First-principles data

tetragonal TlInTe$_{2}$ (I4/mcm, No. 140) / optB88-vdW / lowest optical phonon at the zone centre (negative if imaginary): 21.26 cm⁻¹
tetragonal KLaHfO$_{4}$ (P4/nmm, No. 129) / GGA-PBEsol / elastic constant C33: 128.8 GPa / elastic constant C44: 37.84 GPa / Poisson's ratio (Hill average): 0.298 / longitudinal speed of sound in a polycrystal: 4.877 km/s / transverse speed of sound in a polycrystal: 2.614 km/s / elastic Debye temperature: 348.6 K
orthorhombic Zr$_{2}$TiTaSi$_{4}$ (Pmm2, No. 25) / PET-OMat-S (machine-learned potential) (remark: without LO-TO splitting) / top optical phonon: 382 cm-1
Y2ScAlN4 (R-3m) / HSE06 hybrid DFT / computed band gap: 1.28 eV